gaseous AlCl3(C2H4), name: trichloro(ethylene)aluminium by binary-encounter-Bethe (BEB) theory on G0W0 levels//ωB97X-D3(BJ) (remark: not checked against measurements) => total electron-impact ionization cross section at 12 eV 0.116 Å², total electron-impact ionization cross section at 15 eV 2.33 Å², total electron-impact ionization cross section at 20 eV 6.73 Å², total electron-impact ionization cross section at 30 eV 12.7 Å², total electron-impact ionization cross section at 50 eV 17.3 Å², total electron-impact ionization cross section at 70 eV 18.0 Å²